Computed values

Calculations on a slab model of the (100) surface of Zr2PtSi2Ge (ca. 8 Å thick, in the ordered crystal's own setting) with r²SCAN yield a work function of 4.17 eV.

With r²SCAN, we obtain for the (11-20) facet of YHfP2 (R-3m, #166) (3.8 Å thick layer) (remark: doubtful) a density of states within about 0.2 eV of the Fermi level of 0.484 states/eV per atom.

Calculations on Ba2Ag2Al2GaSn3 (C2, #5) with r²SCAN yield a density of states within about 0.4 eV of the Fermi level of 0.343 states/eV per atom and an energy of mixing from BaAgAlGa2 and BaAgAlSn2 in the Imm2 structure of -8.517 meV/atom.

With SOGGA, we obtain for the (11-20) surface of InSnSb (P63mc) (6.4 Å film) a density of states within about 0.2 eV of the Fermi level of 0.179 states/eV per atom.

Calculations on a neutral Ni vacancy defect (Vac_Ni) (6-fold site) in HfNiAl (P-62m, #189) (supercell of 27 atoms) with r²SCAN yield a mean outward shift of the defect site's first shell of neighbours of -0.186 Å and a largest shift of a host atom of 0.260 Å.

With LDA, we obtain for a neutral Cu vacancy in CsCuS (Cmcm) (36-atom cell, from the pure elements) (remark: doubtful: it includes the strain energy of another functional's geometry) a formation energy of 1.26 eV.

Calculations on the (100) facet of Ge5Si (C2/m, #12) (slab thickness 11.9 Å, H-passivated) with HSE06 yield an electron affinity of 3.15 eV.

With PBE0, we obtain for BaRh4SO7 (R-3m, #166) (two widely spaced dopants) a calculated widest gap near the Fermi level of 1.986 eV and a calculated gap between filled and empty levels of 1.096 eV.